First-principles data

Compound  Case  Theory  Remark  ΔE$_{seg}$, most stable site, referenced to the like site in bulk NiAl (negative for binding) [eV]
substitutional W on Al sites at the Σ3 (112)[1$\bar{1}$0] STGB in CsCl-structured NiAl  solute coverage 1.24 atoms/nm²  RPBE  not checked against measurements  -0.11